Simulation summary

1. SiO2 on Si(001) (model 2), interstitial H (charge -1; 3.1 Å into the Si from the interface; nearest its centre are H at 0.0 Å, Si at 1.6 Å and Si at 2.2 Å) in a stack: PBEsol on HSE06 geometries (remark: atoms' shifts narrowly missed their lab check; one small model of the interface) mean defect-induced chemical shift of the silicon 2p binding energy (initial state, 2 atoms, lower-valued of 2 environments at 4.3 Å from the defect centre) -0.35 eV, defect-induced Si 2p XPS binding energy shift in the initial-state approximation for the one atom of the higher-valued of 2 types located 4.3 Å from the center of the defect -0.30 eV
2. SiO2 on Si0.75Ge0.25(001) biaxially strained to the Si lattice constant, interstitial H (charge +1; 1.0 Å into the Si0.75Ge0.25 from the interface; nearest its centre are H at 0.0 Å, Si at 1.6 Å and Si at 1.6 Å) in a stack: PBEsol on HSE06 geometries (remark: atoms' shifts narrowly missed their lab check; one small model of the interface; the alloy is an ordered stand-in) defect-induced initial-state Si 2p CLS of a single atom at 4.1 Å from the centre of the defect 0.37 eV